Calculated properties

formula; space group; theory; remark; highest phonon wavenumber at q = 0 (without LO–TO splitting) [cm⁻¹]
Ag2EuZn2; No. 139; r2SCAN; without LO-TO splitting; 193